DFT results

crystal; space group; case; theory; EA [eV]; experimental value
HfSe2; -; sheet; DFT (PBEsol); 5.03; -
M'-yttrium orthotantalate; -; (0 1 0)-oriented surface, 10.8 Å film; DFT (PBEsol); 3.49; -
hexagonal SiC (carborundum); P-6m2; (11-20)-oriented surface, 9.3 Å film; HSE03; 4.20; SiC (4H, P63mc): electron affinity = 3.7 eV
elemental silicon-III; -; (0 0 1)-oriented surface, 6.7 Å film, hydrogen-capped; DFT (r2SCAN); 3.49; -
PbF2 (plumbous fluoride); -; slab model of the (001) surface, about 8 Å thick, with Sn for the outermost Pb; DFT-LDA; 2.91; -
orthorhombic GeAsSe; Pnna; two-dimensional crystal, 1 layer; DFT-LDA; 4.06; -
rhombohedral PbCdSeTe; R3m; (11-20)-oriented surface, 6.4 Å film; DFT (PBEsol); 3.24; -
trigonal GaAl2Sb3; P3m1; (11-20)-oriented surface, 4.3 Å film; DFT (PBE); 3.47; -